First-principles data

crystal; system; method; remark; energy gain per atom on clustering of isolated adatoms (positive if clustering is favourable) [eV]; ΔE for detaching one adatom to infinite separation on the surface [eV]; E_b/n relative to isolated gas-phase atoms (positive = bound) [eV]; ΔE of fission into supported clusters of size 3 and 2 [eV]
5-atom Sb cluster on the hydroxylated m-HfO2 (-111) surface, with terminal and bridging OH coverages of 2.3 and 2.3 nm⁻²; most stable structure located, not reacted with the substrate; r2SCAN+rVV10; this method missed its lab check; 1.45; 0.97; 2.35; 1.21